{"formula": "ordered Hg₀.₂Cd₀.₈Te", "sg": "R3m", "case": "Zn interstitial", "xc": "r²SCAN+rVV10", "remark": "with one Hg atom pushed out of its site", "relaxation volume Ω_rel of an interstitial zinc atom [Å^3]": 12.3}
{"formula": "ordered In₀.₇₅Al₀.₂₅N", "sg": "Cm", "case": "Zn interstitial", "xc": "DFT (r2SCAN)", "relaxation volume Ω_rel of an interstitial zinc atom [Å^3]": 18.7, "change in total magnetic moment of the cell on adding one Zn atom [Bohr magnetons]": 0.00}